Simulation summary

Crystal  Symmetry  Functional  Result
V₆Au  R-3  r2SCAN  first-neighbor distance r(V–V) 2.48 Å; first-neighbor distance r(Au–Au) 2.66 Å
C₁₈H₂₆CuN₄O₄S₂  P-1  r²SCAN+rVV10  mean Bader charge on nitrogen atoms -1.31 e; mean Bader charge on hydrogen atoms 0.10 e; mean Bader charge on copper atoms 1.13 e; mean Bader charge on carbon atoms 0.04 e; mean Bader charge on oxygen atoms -1.40 e; mean Bader charge on sulfur atoms 3.25 e
CaYSn₆  P4/mmm  r2SCAN  mean Bader charge on calcium atoms 1.34 e; mean Bader charge on yttrium atoms 1.56 e; mean Bader charge on tin atoms -0.48 e
Zr4IrBi2  I4/mcm  r2SCAN  ρλ product along the least favorable axis 94.8 ×10⁻¹⁶ Ω m²